Computed values

When a two-dimensional (2D) nanosheet of S4TeZr (space group C2/m) (1 layer) is calculated with HSE06+BSE, the binding energy Eb of the lowest-energy direct exciton is 0.479 eV and the EX (lowest bright state) is 1.328 eV. When the Sb_{Te} defect (next to 3 In, 2 Pb and 1 Th) in In2PbTe4Th (space group P2/m) (1 in 16) is calculated with r2SCAN+rVV10 (remark: doubtful: it includes the strain energy of another functional's geometry), the substitution energy is 1.14 eV. We ran r²SCAN on a slab model of the (10-10) surface of Co5Fe6Ni (about 10 Å thick ({211} on the underlying cubic axes), with Ru for the outermost Fe) (remark: doubtful: this method may have relaxed the cell to another structure than the given one) and found that its total magnetic moment per atom is 2.24 μ_B/atom. We ran TM on the Nb_{Zr} defect in F6MgZr (space group Fm-3m) (1 in 4) and found that its total magnetic moment per cell is 1 μB and its largest local spin magnetic moment μ_spin is 0.809 μB. We ran MACE-MPA-0 (machine-learned potential) on Cd5STe4 (space group I-4m2) and found that its formation enthalpy is -0.50 eV atom⁻¹. When the (100) facet of FeGe3La (space group I4mm) (4.3 Å film) is calculated with GGA-PBEsol, the surface formation energy is 1.25 J m-2. We ran DFT-LDA on a slab model of the (0001) surface of Ag3Ga2 (about 11 Å thick, with Sn for the outermost Ga) (remark: doubtful: the cells may differ in a second way, such as a distortion that only some of them made, so their differences needn't come from the stated change) and found that its mean density of states in a window of roughly ±0.2 eV centred on EF is 0.360 states/eV per atom. When the (111) surface of Cs2BiF6 (space group Fm-3m) (5.4 Å film) is calculated with PET-MAD-S 1.6 (machine-learned potential), the surface formation energy is 0.12 J m-2. When a neutral Zn vacancy in ZnC (space group P-3m1) (36-atom cell, C-rich) is calculated with PET-OMAD-S (machine-learned potential) (remark: doubtful: it includes the strain energy of another functional's geometry), the ΔEf is 1.14 eV. When FH2K2Rb (space group I4/mmm) is calculated with GGA-PBEsol (remark: without LO-TO splitting), the highest Γ-point phonon frequency is 740 1/cm. When the (100) facet of AsPtSb (space group P21/c) (12.5 Å film) is calculated with BEEF-vdW (remark: doubtful: it includes the strain energy of another functional's geometry), the surface formation energy is 0.79 J m-2. When a neutral As vacancy (site 1 of 5) in InGa2B2As5 (space group Cm) (30-atom cell, from the pure elements) is calculated with HSE (remark: doubtful: it includes the strain energy of another functional's geometry), the ΔEf is 0.70 eV. We ran r²SCAN on Al12RhRu (space group Amm2) and found that its mean density of states in a window of roughly ±0.4 eV centred on EF is 0.290 states/eV per atom. We ran HSE on CuMn2Ti6V6 (space group Fmmm) and found that its theoretical bandgap energy is 0.00 eV. When the Cd_{Ga} defect (site 4 of 6) in AsGa6N3P2 (space group Pm) (1 in 12) is calculated with r2SCAN+D3(BJ), the substitution energy is 1.78 eV. When the (10-10) facet of Ni2Ti (space group P63/mmc) (8.1 Å film) is calculated with GGA-PBEsol, the mean density of states in a window of roughly ±0.2 eV centred on EF is 1.393 states/eV per atom. When a sheet of TiV2Se6 is calculated with WC, the electron work function is 5.35 eV. We ran HSEsol on CoMnNi8Pd2 (space group P-1) and found that its theoretical bandgap energy is 0.00 eV. We ran SevenNet-0 (machine-learned potential) on the neutral V_{Ti} defect (next to 12 Fe, 3 Pt and 1 Ti) in Fe8PtTi3 (space group P3m1) (36-atom cell, from the pure elements) and found that its ΔEf is 3.01 eV. We ran DD-r2SCANH on the neutral V_{N} defect (next to 3 Al) in Al2GaN4Y (space group Pm) (32-atom cell) and found that its theoretical energy gap between occupied and unoccupied states is 1.719 eV, its total magnetic moment per cell is 1 μB and its largest local spin magnetic moment μ_spin is 0.071 μB. When the neutral B_{i} defect in N3NbTa2 (space group P63/mmc) (48-atom cell) is calculated with r²SCAN, the max. displacement of host atoms is 0.105 Å. When Ag3Al2O6Sc (space group C2/m) is calculated with r²SCAN, the median optical excitation energy is 5.507 eV and the ΔH_mix relative to AgAlO2 (R-3m) and AgScO2 (R-3m) is 29.25 meV atom⁻¹. We ran PET-OMat-S (machine-learned potential) on the neutral V_{Ga} defect in Al2GaInN4 (space group I-42m) (32-atom cell, from the pure elements) and found that its ΔEf is 7.07 eV. We ran r2SCAN+rVV10 on Al2NiO4 spinel (remark: doubtful: the run may have ended in a false, metastable or unconverged electronic or spin state) and found that its mean density of states in a window of roughly ±0.4 eV centred on EF is 0.426 states/eV per atom and its spin polarization near the Fermi level is -100 %. We ran TASK on the Sc_{Gd} defect (site 1 of 3) in monoclinic Gd2O3 (space group C2/m) (16.7% Sc) and found that its total magnetic moment per cell is 35 μB and its largest local spin magnetic moment μ_spin is 6.744 μB. We ran HSE12s on Fe2LaSi (space group R3m) and found that its total magnetic moment per atom is 1.25 μ_B/atom. When La4Ni3PtSn2 (space group Cm) is calculated with vdW-DF-cx (remark: doubtful: it includes the strain energy of another functional's geometry), the ΔH_mix relative to La2Ni2Sn (Cmmm) and La2Pt2Sn (Cmmm) is -4.018 meV atom⁻¹. When the (010) surface of Cd4HgS4Se (space group Imm2) (4.2 Å film) is calculated with HSE, the conduction band minimum below the vacuum level is 3.61 eV. We ran HSEsol on the (11-20) facet of CHf2Se MAX phase (6.8 Å film) and found that its theoretical bandgap energy is 0.00 eV. We ran r²SCAN on LaPdPt2Si2 (space group P-3m1) and found that its unit-cell parameter a is 4.214 Å, its c-axis length is 7.055 Å, its crystallographic density Dx is 10.59 g/cm^3, its avg. NN distance rNN is 2.618 Å and its minimum atomic pair distance r_min is 2.441 Å. When the (001) facet of orthorhombic LaO3Y (11.7 Å film) is calculated with r²SCAN, the ionization potential is 4.98 eV. When Cu2ZnSnSe3Te (space group Cm) is calculated with r²SCAN, the volume per atom is 24.4 A^3/atom.